Computed values

According to r2SCAN + spin-orbit coupling, the strontium gallium aluminum selenide SrGaAlSe₄ (P4/nbm) has a valence-band spin-splitting energy of 0.00 meV, a spin-splitting parameter α of the valence band of 0.00 eV Å, an energy separation of the spin-split conduction bands of 0.00 meV and a spin-splitting parameter α of the conduction band of 0.00 eV Å.
At the r2SCAN+rVV10 level, Zn₄TeSe₃ (R3m) shows a Pugh's ductility index (B/G) of 2.22, a P-wave velocity VP of 4.30 km/s, a transverse wave speed cT of 2.28 km/s, a mean sound velocity vm of 2.55 km/s, a TD of 264 K and a theoretical minimum κL of 0.60 W m-1 K-1.
According to r2SCAN, the Ti-Nb-Al compound Ti₂NbAl₃ (Cmmm) has an absorption cross section per unit volume of a small sphere in water from 400 to 700 nm of 16 μm²/μm³ and an absorption cross section per unit volume of a small sphere in water from 700 to 1350 nm of 6.2 μm²/μm³.
According to r2SCAN+rVV10, Ba2Pd4GeBi3 (P-4m2) has a ρλ product along the least favorable axis of 44.4 ×10⁻¹⁶ Ω m².
At the GW (G₀W₀@r2SCAN) level, KNaSe (Pnma) shows a calculated lowest direct bandgap of 4.15 eV, a Z factor at the valence band edge of 0.78, a Z_CBM of 0.83, a calculated SOC-corrected band gap of 4.06 eV and a calculated lowest direct energy gap with spin–orbit effects of 4.06 eV.
According to r2SCAN, Au12In5Ga2 (C2/m) has an Au 5d electron count per atom (filled states) of 9.7, a centroid of the occupied Au 5d PDOS (EF = 0) of -4.77 eV, an In 5s electron count per atom (filled states) of 1.4, a centroid of the occupied In 5s PDOS (EF = 0) of -5.55 eV, an In 5p electron count per atom (filled states) of 2.1 and a centroid of the occupied In 5p PDOS (EF = 0) of -3.91 eV.
According to r2SCAN, the Nb-V-Fe compound NbV₅Fe₆ (Cmmm) has an average QTAIM charge of Nb of 0.70 e, an average QTAIM charge of V of 0.80 e and an average QTAIM charge of Fe of -0.78 e.
According to r2SCAN, the neodymium nickel boride NdNi₁₂B₆ (Cmc2₁) has a nearest-neighbour Ni–B distance of 1.98 Å and a nearest-neighbour Nd–B distance of 3.02 Å.
At the r2SCAN+rVV10 level, C₁₂H₁₁N₅O (P2₁) shows a mh* (∥ b) of 2.3 m_0 and a hole effective mass mh* at 2° from the (100) normal of 24 m_0.
According to r2SCAN+rVV10, In₂ZrCl₅F (I4mm) has a conduction-band density-of-states effective mass of 2.2 m_0, a 300 K effective density of conduction-band states NC of 8.4e+19 per cm³, an energy separation to the next conduction band of 0.50 eV, a mh of 0.70 m_0, a mh* (DOS) of 0.77 m_0 and an effective density of states for holes at room temperature of 1.7e+19 per cm³.
According to r2SCAN, the Mg-Au-Ga compound Mg₆AuGa (I4/mmm) has a bulk elastic modulus of 50 GPa.
At the r2SCAN level, the Sc-Mg-Pt-Ag compound Sc₅Mg₂Pt₂Ag (P4/mbm) shows a spectral reflectance R(λ) at 450 nm of 49 %, a spectral reflectance R(λ) at 550 nm of 52 %, a spectral reflectance R(λ) at 633 nm of 52 % and a spectral reflectance R(λ) at 650 nm of 53 %.
At the r2SCAN level, the Ba-Sr-Zn compound BaSr₃Zn₃ (R3̄m) shows a magnetic moment of 0.06 Bohr magnetons per atom.
At the r2SCAN+rVV10 level, the hafnium telluride Hf₂Te₃ (C2/m) shows a Hf 5d partial density of states at the Fermi level per eV per Hf atom of 0.77, a Te 5s partial density of states at the Fermi level per eV per Te atom of 0.008 and a Te 5p partial density of states at the Fermi level per eV per Te atom of 0.090.
At the r2SCAN shifted to the HSE06 gap level, the holmium tantalum oxide HoTaO₄ (P2/c) shows an index of refraction at 589 nm for light polarized 15° from the c-axis of 2.02, a b-axis refractive index at 589 nm of 2.05 and a refractive index at 589 nm in a direction 21° from the a axis of 2.14.
According to r2SCAN, Ba3YGa2O8 (C2/m) has an average QTAIM charge of Ba of 1.59 e, an average QTAIM charge of Y of 2.22 e, an average QTAIM charge of Ga of 1.86 e and an average QTAIM charge of O of -1.34 e.